Q: What does PBE give for gallium replacing silicon (site 4 of 5) in ordered Ge$_{0.5}$Si$_{2.5}$N$_{4}$ (Pm) (10% Ga) (remark: doubtful: the moment doesn't fit the electron count, so bands are partly filled on this k-mesh)?
A: The net spin magnetisation per cell is 0.666 Bohr magnetons and the largest single-site spin moment (m$_{max}$) is 0.159 Bohr magnetons.

Q: What does LDA give for selenium replacing phosphorus (next to 2 Al and 2 Ga) in ordered Ga$_{0.5}$Al$_{1.5}$NP (Pm) (1 in 8) (remark: doubtful)?
A: The net spin magnetisation per cell is 0.000 Bohr magnetons and the largest single-site spin moment (m$_{max}$) is 0.000 Bohr magnetons.